First-principles data

Formula, Space group, Case, Method, Mean outward relaxation of the nearest neighbours around the defect [angstrom], max. displacement of host atoms [angstrom]
In7AlP8, Fmm2, "neutral P-on-In antisite (site 1 of 3), 32-atom cell", r2SCAN, -0.112, 0.193
rhombohedral RbAu₃Si, R3, "Au(Si)×, calculated in a cell of 35 atoms", r2SCAN, 0.211, 0.379
trigonal W₂MoTe₆, P3m1, "Mo(W)× (site 1 of 2), calculated in a cell of 36 atoms", r2SCAN+rVV10, -0.001, 0.007
tetragonal SrRuP, P4/nmm, "V(Sr)×, calculated in a cell of 24 atoms", r2SCAN, 0.006, 0.070
Sr3In2As4, C2/m, "neutral Sr vacancy (5-fold site), 27-atom cell", r2SCAN, 0.008, 0.119
MgRh2ZnGa2, P-3m1, "neutral Zn-on-Mg antisite, 36-atom cell", r2SCAN, -0.021, 0.052
Ga6Al2P5Sb3, R3m, "neutral Al vacancy (site 2 of 2), 48-atom cell", r2SCAN, -0.336, 0.391
orthorhombic PdAu, Pmma, "Pd(Au)×, calculated in a cell of 32 atoms", r2SCAN, -0.017, 0.028
monoclinic Al₆N₄PSb, Cm, "V(Al)× (site 2 of 6), calculated in a cell of 24 atoms", r2SCAN, 0.198, 1.421
rhombohedral Sc₄C₂F, R3̄m, "V(Sc)× (6-fold site), calculated in a cell of 28 atoms", r2SCAN, 0.170, 0.208
rhombohedral Hf₂ZrCr₂N₅, R3̄m, "Hf(Zr)×, calculated in a cell of 40 atoms", r2SCAN, -0.037, 0.037
monoclinic ordered GaP₀.₃₇₅As₀.₆₂₅, Cm, "V(Ga)× (site 6 of 8), calculated in a cell of 32 atoms", r2SCAN, -0.179, 0.201
Mg5Au6Ga, C2/m, "neutral Mg vacancy (next to 8 Au and 6 Mg), 24-atom cell", r2SCAN, -0.068, 0.220
hexagonal Mg₁₅Mn, P6̄m2, "V(Mg)× (site 2 of 5), calculated in a cell of 48 atoms", PBEsol, -0.039, 0.059
hexagonal Sr₂NiCuP₂, P6̄m2, "V(P)× (next to 3 Cu), calculated in a cell of 24 atoms", r2SCAN, 0.315, 0.315
orthorhombic Co₇Ni₅, Pmm2, "V(Co)× (site 1 of 5), calculated in a cell of 36 atoms", PBEsol, -0.019, 0.033
alpha-Sr₂CuB₂O₆, -, "V(O)× (site 2 of 3), calculated in a cell of 44 atoms", PBEsol, -0.144, 0.608
Sc5Ga2N7, C2/m, "neutral N vacancy (site 4 of 4), 42-atom cell", r2SCAN, 0.061, 0.098
In7P4Sb3, P1, "neutral Sb vacancy (site 1 of 3), 28-atom cell", r2SCAN, -0.303, 0.854
trigonal PtPd₂Ag₃, P3̄m1, "Pt(Ag)×, calculated in a cell of 36 atoms", r2SCAN, -0.018, 0.054
tetragonal ordered In₀.₅Ga₀.₅As, P4̄m2, "In(Ga)×, calculated in a cell of 32 atoms", r2SCAN, 0.129, 0.139
Sc5Sb4Se, Immm, "neutral Se-on-Sb antisite (site 2 of 2), 30-atom cell", r2SCAN, -0.055, 0.058
rhombohedral ScInO₃, R3, "V(O)× (site 2 of 2), calculated in a cell of 40 atoms", HSE06, -0.031, 0.685
orthorhombic Nb₄Mn₃Fe, Pmmm, "Fe(Nb)× (next to 4 Fe and 4 Mn), calculated in a cell of 32 atoms", PBEsol, 0.003, 0.079
NbW3S6Te2, Cm, "neutral S vacancy (site 2 of 6), 24-atom cell", r2SCAN+D3(BJ), -0.057, 0.103
Sr2Ag5Ga3, P-4m2, "neutral Ga-on-Ag antisite (site 2 of 4), 30-atom cell", r2SCAN, -0.025, 0.106
Al7P3As3Sb, Imm2, "neutral P vacancy (site 1 of 3), 28-atom cell", r2SCAN, -0.203, 0.280
trigonal Ba₃YSb₂O₉, P3̄m1, "V(Ba)× (site 1 of 2), calculated in a cell of 30 atoms", r2SCAN, 0.032, 0.168
tetragonal Al₅NP₄, I4̄, "V(P)×, calculated in a cell of 30 atoms", r2SCAN, -0.168, 0.447
hexagonal BaIrGa₂, P6₃/mmc, "V(Ba)×, calculated in a cell of 32 atoms", r2SCAN, 0.005, 0.155
tetragonal Y₂Pd₄GaSn₃, P4̄m2, "V(Pd)× (site 3 of 3), calculated in a cell of 30 atoms", r2SCAN, -0.245, 0.464
cubic AuInCr₄S₈, F4̄3m, "In(Cr)×, calculated in a cell of 28 atoms", r2SCAN, 0.153, 0.195